Computed values

We ran PET-MAD-S 1.6 (machine-learned potential) on In3BN2As2 in Cm and found that its isotropic shear modulus μ (Hill approximation) is 39.14 GPa, its Hill Young's modulus EH is 102.4 GPa, its ν_VRH is 0.308, its isotropic aggregate VP is 4.803 km/s, its polycrystalline shear wave velocity is 2.529 km/s and its Debye temperature from elastic constants is 320.8 K.
When C54 TiSi2 (biaxially strained by +1.6% in the (100) plane) is calculated with LDA, the electronic density of states near the Fermi level (within about 0.2 eV) is 0.391 states/eV per atom.
When Ag2B in P63/mmc is calculated with AM05, the electronic density of states near the Fermi level (within about 0.2 eV) is 0.341 states/eV per atom.
When Lu2NiZn in Fm-3m is calculated with r2SCAN, the atomic volume is 19.0 Å^3/atom.
We ran HSE06 on NaCaYF6 in P3 and found that its single-crystal elastic constant C33 is 150.2 GPa, its single-crystal elastic constant C44 is 47.63 GPa, its ν_VRH is 0.270, its isotropic aggregate VP is 5.997 km/s, its polycrystalline shear wave velocity is 3.369 km/s and its Debye temperature from elastic constants is 483.6 K.
We ran HSE12 on Rb2AlH5 in P4/mmm (constrained to the Cs2AlH5 lattice) and found that its calculated Eg is 3.33 eV.
When Ba2CdTe2F2 in P-4m2 (constrained to the Ba2ZnTe2F2 lattice) is calculated with HSE06, the calculated lowest direct bandgap is 2.713 eV.
We ran HSE06 on Ta3Tl in P4/mmm (under 3 GPa) and found that its atomic volume is 18.6 Å^3/atom.